Computed values

formula  symmetry  case  functional  remark  defect formation energy [eV]
In3Ga5P8  Cm  neutral In-on-Ga antisite (site 5 of 5), 48-atom cell, from the pure elements  PET-OMat-S (machine-learned potential)  -  0.3
Ta2PdSe6  C2/m  neutral vacancy on the Ta sublattice, 27-atom simulation cell, with respect to the elemental phases  DFT (LDA)  doubtful: it includes the strain energy of another functional's geometry  5.2
Ga2Al3N4P  R3m  neutral vacancy on the Al sublattice (site 2 of 3), 30-atom simulation cell, with respect to the elemental phases  mBEEF  doubtful: it includes the strain energy of another functional's geometry  0.9
Pt3Ni5GeSi3  Pm  neutral O interstitial, 24-atom simulation cell, with respect to the elemental phases  OFR2  doubtful: it includes the strain energy of another functional's geometry  0.7
La3Te2S  P-3m1  neutral vacancy on the S sublattice, 24-atom simulation cell, with respect to the elemental phases  r2SCAN+SOC  doubtful: it includes the strain energy of another functional's geometry  5.2
WMo3Cu2Al10  Cmmm  neutral Cu antisite on the Mo site (next to 12 Al), 32-atom simulation cell, with respect to the elemental phases  r2SCAN+SOC  doubtful: it includes the strain energy of another functional's geometry  1.7
Pd12AuSn3  P4/mmm  neutral Pd vacancy (site 2 of 5), 32-atom cell, from the pure elements  DFT-r2SCAN  -  1.2
ordered Mg0.75Cd0.25Se  P-43m  neutral vacancy on the Cd sublattice, 32-atom simulation cell, with respect to the elemental phases  DFT-HSE06  doubtful: it includes the strain energy of another functional's geometry  4.7
La6SiP2S3  C2/m  neutral S vacancy (site 2 of 2), 36-atom cell, from the pure elements  DFT-HSE06  doubtful: it includes the strain energy of another functional's geometry  5.0
Ag5Al  P4/mmm  neutral Al vacancy, 24-atom cell, Ag-rich  rVV10  doubtful: it includes the strain energy of another functional's geometry  0.4
La6Ga2NO  Fm-3m  neutral vacancy on the La sublattice, 30-atom simulation cell, with respect to the elemental phases  DFT-PBEsol  -  1.8
Fe5Co7Pt2  C2/m  neutral Pt-on-Fe antisite (next to 8 Co), 28-atom cell, from the pure elements  SevenNet-l3i5 (machine-learned potential)  -  0.2
Ca2Pt2Ge  Fdd2  neutral Ge antisite on the Pt site, 30-atom simulation cell, with respect to the elemental phases  r2SCAN-L  doubtful: it includes the strain energy of another functional's geometry  1.4
CrAsSe  Pca2_1  neutral Se antisite on the Cr site, 24-atom simulation cell, with respect to the elemental phases  MS0  doubtful: it includes the strain energy of another functional's geometry  2.8
Ti2AgAl3  P3m1  neutral Al antisite on the Ag site, 24-atom simulation cell, with respect to the elemental phases  vdW-DF  doubtful: it includes the strain energy of another functional's geometry  0.1
Sc8C5  C2/m  neutral vacancy on the C sublattice (site 1 of 3), 26-site supercell, μ_Sc at the Sc-rich limit  DFT-r2SCAN  -  -0.6
TiPt3SSe7  Cm  neutral vacancy on the Pt sublattice (site 2 of 3), 24-atom simulation cell, with respect to the elemental phases  DFT (LDA)  doubtful: it includes the strain energy of another functional's geometry  2.7
VIn2AlO6  R3  neutral vanadium antisite on the In site (site 2 of 2), 40-atom simulation cell, with respect to the elemental phases  DFT-HSE06  -  -2.7
Pd6Ge2S  P31m  neutral vacancy on the Ge sublattice, 27-atom simulation cell, with respect to the elemental phases  r2SCAN+SOC  -  1.4
TaNb2Mo5  I4/mmm  neutral Mo vacancy (next to 2 Mo, 4 Nb and 2 Ta), 32-atom cell, from the pure elements  vdW-DF2  doubtful: it includes the strain energy of another functional's geometry  2.3
Sc2InGaN4  Pmmm  neutral Li interstitial, 32-atom simulation cell, with respect to the elemental phases  DFT-PBEsol  -  1.6
Fe2Co2PtNi3  Pmm2  neutral vacancy on the Fe sublattice (next to 2 Co, 6 Ni and 4 Pt), 32-atom simulation cell, with respect to the elemental phases  DFT-PBEsol  -  1.5
Mg2Cd3Zn3S8  Pm  neutral vacancy on the Cd sublattice (site 1 of 3), 32-atom simulation cell, with respect to the elemental phases  DFT-HSE06  doubtful: it includes the strain energy of another functional's geometry  4.9
SrMg2Ir4Si4  I-42m  neutral vacancy on the Mg sublattice, 33-atom simulation cell, with respect to the elemental phases  DFT-PBEsol  -  2.1